First-principles data

Formula & Space group & Theory & Hyperbolic bandwidth [eV] & Mean imaginary dielectric constant ε₂ due to interband transitions at wavelengths of 800 to 2500 nm \\
\hline
Pd2SnBi & Pbcm, orthorhombic & DFT (r2SCAN) & 0.00 & 56 \\
MgPt3 & I4/mmm & DFT (r2SCAN) & 0.00 & 56 \\
Ti6Sn2P & P-62m, hexagonal & DFT (r2SCAN) & 0.00 & 41 \\
LaPt2Al3 & P6/mmm, hexagonal & DFT (r2SCAN) & 0.00 & 19 \\
Sr2Pt2Sn & C2/c, monoclinic & DFT (r2SCAN) & 0.00 & 23 \\
TaPt2Zn2 & Cmmm, orthorhombic & DFT (r2SCAN) & 0.13 & 27 \\
LaRhPdAs2 & P4/nmm, tetragonal & DFT (r2SCAN) & 0.00 & 26 \\
Y2InS & R3m, rhombohedral & r²SCAN+rVV10 & 0.00 & 24 \\
Sc4Ag3Au & P4/mmm & DFT (r2SCAN) & 0.00 & 16 \\
Ni3Zn2Ga & P4/mmm, tetragonal & DFT (r2SCAN) & 0.00 & 20 \\
Sr2RhCuAl4 & Amm2, orthorhombic & DFT (r2SCAN) & 0.00 & 36 \\
La2AgAu2 & P4/mbm, tetragonal & DFT (r2SCAN) & 0.00 & 35 \\
In9Sn2Bi & P4/mmm, tetragonal & DFT (r2SCAN) & 0.00 & 56 \\
Ca2Cu7Al & P-4m2, tetragonal & DFT (r2SCAN) & 0.00 & 40 \\
Sr2Au6Sn3 & P-62m, hexagonal & DFT (r2SCAN) & 0.00 & 39 \\
CaIrAs & I4_1md, tetragonal & DFT (r2SCAN) & 0.00 & 32 \\
Sr2Pt4In3Ge & P-4m2, tetragonal & DFT (r2SCAN) & 0.00 & 40 \\
ScZn2In & Ama2, orthorhombic & DFT (r2SCAN) & 0.00 & 37 \\
SrMg6Au4 & P-6m2, hexagonal & DFT (r2SCAN) & 0.00 & 51 \\
CePtAl5 & P4/mmm & DFT (r2SCAN) & 0.00 & 32 \\
Sr2Rh4AgSb3 & P-4m2, tetragonal & DFT (r2SCAN) & 0.00 & 31 \\
Ti3CPN & P-3m1, trigonal & DFT (r2SCAN) & 0.00 & 54 \\
Sc2ZrIr3 & P4/mmm, tetragonal & DFT (r2SCAN) & 0.00 & 35 \\
Y3Au7Sn3 & P6_3/m, hexagonal & DFT (r2SCAN) & 0.00 & 38 \\
ordered Sr0.5Ca0.5Sn & P4/mmm, tetragonal & DFT (r2SCAN) & 0.09 & 16 \\
LaIr3Al2 & P6/mmm, hexagonal & DFT (r2SCAN) & 0.00 & 37 \\
Sc6MgRh5 & Immm, orthorhombic & DFT (r2SCAN) & 0.00 & 52 \\
Ni2SbTe2 & P6_3/mmc, hexagonal & r²SCAN+rVV10 & 0.00 & 36 \\
Ca2Ag2Ge & C2/m & DFT (r2SCAN) & 0.00 & 25 \\
PdPt2Bi2 & R-3m, rhombohedral & DFT (r2SCAN) & 0.00 & 40 \\
La2Pd2Zn & P4/mbm & DFT (r2SCAN) & 0.00 & 42 \\
Sc4Pd3Ge & R-3m, rhombohedral & DFT (r2SCAN) & 0.00 & 22 \\